We ran r2SCAN+rVV10 with independent particles and HSE06's gap, at long wavelengths on double perovskite Cs2NaScCl6 (Fm-3m) and found that its Δn(ω→0) in the IPA is 0.000 and its independent-particle refractive index in the long-wavelength limit is 1.71.

We ran r2SCAN+rVV10 with independent particles and HSE06's gap, at long wavelengths on hexagonal ZnNa4PCl3 (P63/mmc) and found that its Δn(ω→0) in the IPA is 0.281 and its independent-particle refractive index in the long-wavelength limit is 1.98.

We ran r2SCAN+rVV10 with independent particles and HSE06's gap, at long wavelengths on tetragonal ZnK2GeS4 (P42/nnm) and found that its Δn(ω→0) in the IPA is 0.002 and its independent-particle refractive index in the long-wavelength limit is 2.16.

When rhombohedral Mg2P2Se6 (R-3) is calculated with r2SCAN with independent particles and HSE06's gap, at long wavelengths, the Δn(ω→0) in the IPA is 0.363 and the independent-particle refractive index in the long-wavelength limit is 2.44.

When orthorhombic indium iodide (InI) (Cmcm) is calculated with r2SCAN+rVV10 with independent particles and HSE06's gap, at long wavelengths, the Δn(ω→0) in the IPA is 0.239 and the independent-particle refractive index in the long-wavelength limit is 2.99.

When hexagonal Al2CaO4 is calculated with r2SCAN with independent particles and G0W0's gap, at long wavelengths, the Δn(ω→0) in the IPA is 0.009 and the independent-particle refractive index in the long-wavelength limit is 1.59. In the lab, Al2CaO4 (P21/c) shows a size of the birefringence of 0.02 (single crystal, at 589 nm) and a refractive index of 1.643 (at 589 nm, single value).

We ran r2SCAN+rVV10 with independent particles and r2SCAN+rVV10's gap, at long wavelengths on rhombohedral potassium mercury arsenide (K4HgAs2) (R-3m) and found that its Δn(ω→0) in the IPA is 0.830 and its independent-particle refractive index in the long-wavelength limit is 2.45.

We ran r2SCAN+rVV10 with independent particles and HSE06's gap, at long wavelengths on orthorhombic barium yttrium silver telluride (BaYAgTe3) (Cmcm) and found that its Δn(ω→0) in the IPA is 0.061 and its independent-particle refractive index in the long-wavelength limit is 2.81.

When rhombohedral CaLi2TeI2 (R3m) is calculated with r2SCAN+rVV10 with independent particles and HSE06's gap, at long wavelengths, the Δn(ω→0) in the IPA is 0.026 and the independent-particle refractive index in the long-wavelength limit is 2.02.

When triclinic NbBa2KS4F2 (P-1) is calculated with r2SCAN+rVV10 with independent particles and HSE06's gap, at long wavelengths, the Δn(ω→0) in the IPA is 0.097 and the independent-particle refractive index in the long-wavelength limit is 2.04.

We ran r2SCAN+rVV10 with independent particles and G0W0's gap, at long wavelengths on orthorhombic SnNaTeI (Pmm2) and found that its Δn(ω→0) in the IPA is 1.020 and its independent-particle refractive index in the long-wavelength limit is 3.99.

We ran r2SCAN+rVV10 with independent particles and HSE06's gap, at long wavelengths on Hg3ZrSe2Cl6 (P21/c) and found that its Δn(ω→0) in the IPA is 0.109 and its independent-particle refractive index in the long-wavelength limit is 2.20.

When monoclinic tin tungsten oxide (SnWO4) (P2/c) is calculated with r2SCAN with independent particles and HSE06's gap, at long wavelengths, the Δn(ω→0) in the IPA is 0.225 and the independent-particle refractive index in the long-wavelength limit is 2.22.

We ran r2SCAN+rVV10 with independent particles and HSE06's gap, at long wavelengths on orthorhombic K2SiP2 (Ibam) and found that its Δn(ω→0) in the IPA is 0.313 and its independent-particle refractive index in the long-wavelength limit is 2.33.

When monoclinic rubidium mercury tin fluoride (Rb4Hg3Sn3F18) (C2/m) is calculated with r2SCAN+rVV10 with independent particles and HSE06's gap, at long wavelengths, the Δn(ω→0) in the IPA is 0.292 and the independent-particle refractive index in the long-wavelength limit is 1.70.

We ran r2SCAN with independent particles and HSE06's gap, at long wavelengths on tetragonal barium magnesium molybdenum nitride (Ba2MgMoN4) (I-4) and found that its Δn(ω→0) in the IPA is 0.142 and its independent-particle refractive index in the long-wavelength limit is 2.43.

We ran r2SCAN with independent particles and HSE06's gap, at long wavelengths on Hg2Sb4O5Br4 (C2) and found that its Δn(ω→0) in the IPA is 0.230 and its independent-particle refractive index in the long-wavelength limit is 2.14.

When rhombohedral sodium mercury phosphide (Na4HgP2) (R-3m) is calculated with r2SCAN+rVV10 with independent particles and HSE06's gap, at long wavelengths, the Δn(ω→0) in the IPA is 0.809 and the independent-particle refractive index in the long-wavelength limit is 2.44.

When SeBr2Cl2 (P2/c) is calculated with r2SCAN+rVV10 with independent particles and HSE06's gap, at long wavelengths, the Δn(ω→0) in the IPA is 0.405 and the independent-particle refractive index in the long-wavelength limit is 2.47.

When monoclinic Lu2Na2B2TeO10 (P21/c) is calculated with r2SCAN with independent particles and HSE06's gap, at long wavelengths, the Δn(ω→0) in the IPA is 0.016 and the independent-particle refractive index in the long-wavelength limit is 1.77.

We ran r2SCAN with independent particles and HSE06's gap, at long wavelengths on Ba2ZnMoO6 (Fm-3m) and found that its Δn(ω→0) in the IPA is 0.000 and its independent-particle refractive index in the long-wavelength limit is 2.25.

We ran r2SCAN with independent particles and HSE06's gap, at long wavelengths on orthorhombic AgMoO6As (Pnma) and found that its Δn(ω→0) in the IPA is 0.224 and its independent-particle refractive index in the long-wavelength limit is 2.12.

When anatase TiO2 (I41/amd) is calculated with r2SCAN with independent particles and G0W0's gap, at long wavelengths, the Δn(ω→0) in the IPA is 0.039 and the independent-particle refractive index in the long-wavelength limit is 2.29. Experimentally, it has a size of the birefringence of 0.0732 (anatase, at 589 nm, 298 K) and a refractive index of 2.55 (anatase, powder).

When trigonal CdAs2O6 (P-31m) is calculated with r2SCAN with independent particles and HSE06's gap, at long wavelengths, the Δn(ω→0) in the IPA is 0.050 and the independent-particle refractive index in the long-wavelength limit is 1.89.